Calculated properties

We ran PBEsol+SOC on CoCu in P4/nmm (at 10 GPa) and found that its mean density of states in a window of roughly ±0.2 eV centred on E_F is 0.953 states/eV per atom, its highest spin moment of any atom is 1.469 μ_B and its largest orbital moment magnitude on any atom is 0.064 μ_B.
When GaMg₂N in R3̄m, #166 is calculated with r²SCAN, the mean density of states in a window of roughly ±0.2 eV centred on E_F is 0.241 states/eV per atom, the mean Fermi velocity ⟨v_F⟩ is 6.450 10⁵ m/s, the G_VRH is 36.68 GPa, the Young's modulus (Voigt–Reuss–Hill average) is 93.30 GPa, the elastic constant C11 is 178.9 GPa and the elastic constant C12 is 46.54 GPa.
We ran HSE12 on C₃Hf₅NbTa in P3m1, #156 and found that its mean density of states in a window of roughly ±0.2 eV centred on E_F is 0.289 states/eV per atom.
When Co5Al4 in I4/mmm (-4.5% biaxial strain in the (001) plane) is calculated with GGA-PBEsol, the mean density of states in a window of roughly ±0.2 eV centred on E_F is 1.041 states/eV per atom, the spin polarization around the Fermi energy is -43.60 %, the highest spin moment of any atom is 0.843 μ_B, the magnetocrystalline anisotropy energy (positive for an easy axis) is 0.012 meV per atom, the magneto-crystalline anisotropy energy (MAE) per volume (positive values favour an easy axis) is 0.170 MJ/m³ and the m_L (most magnetic element) is 0.040 μ_B.
When Ca₄Se₃ in R3̄m, #166 is calculated with GGA-PBEsol, the mean density of states in a window of roughly ±0.2 eV centred on E_F is 0.224 states/eV per atom.
We ran WC on Cd₃Se₂Sn₂Te₃ in C2/m, #12 (under biaxial strain of -0.75% in the (001) plane) and found that its mean density of states in a window of roughly ±0.2 eV centred on E_F is 0.129 states/eV per atom.
When rock-salt CTa (-3.6% (111) biaxial strain, out-of-plane dimension fixed) is calculated with rev-vdW-DF2, the mean density of states in a window of roughly ±0.2 eV centred on E_F is 0.282 states/eV per atom, the mean Fermi velocity ⟨v_F⟩ is 10.33 10⁵ m/s, the strain energy per atom is 77.57 meV per atom and the ⟨σ_∥⟩ (tension positive) is -33.98 GPa.
When C₂CuGeMo₄ in P6̄m2, #187 (at the lattice parameters of Mo₄AuGeC₂) is calculated with r2SCAN+SOC, the mean density of states in a window of roughly ±0.2 eV centred on E_F is 0.577 states/eV per atom.
When WTaTe4 in Cmm2 is calculated with r2SCAN+rVV10, the mean density of states in a window of roughly ±0.2 eV centred on E_F is 0.488 states/eV per atom.
When Te₃Ti in P2₁/m, #11 is calculated with r2SCAN+SOC, the mean density of states in a window of roughly ±0.2 eV centred on E_F is 0.338 states/eV per atom.
When Nb3Mo5 in P4/mmm is calculated with r²SCAN, the mean density of states in a window of roughly ±0.2 eV centred on E_F is 0.475 states/eV per atom.
We ran GGA-PBEsol on La2Pd4GaAl3 in P-4m2 (-3.6% uniaxial strain along [001], other dimensions held) and found that its mean density of states in a window of roughly ±0.2 eV centred on E_F is 0.602 states/eV per atom and its axial stress under uniaxial loading (tensile positive) is -5.575 GPa.
When Ge₂Pt₃Si₂Zr in Pm, #6 is calculated with HSE03+SOC, the mean density of states in a window of roughly ±0.2 eV centred on E_F is 0.338 states/eV per atom.
We ran HSE06 on GaIn₈Si in P1, #1 and found that its mean density of states in a window of roughly ±0.2 eV centred on E_F is 0.393 states/eV per atom.
When AlF₆In₂ in C2/m, #12 is calculated with r²SCAN, the mean density of states in a window of roughly ±0.2 eV centred on E_F is 0.052 states/eV per atom.
When fluorite-type O₂Pb (at a pressure of 3 GPa) is calculated with vdW-DF2, the mean density of states in a window of roughly ±0.2 eV centred on E_F is 0.454 states/eV per atom and the mean Fermi velocity ⟨v_F⟩ is 1.825 10⁵ m/s.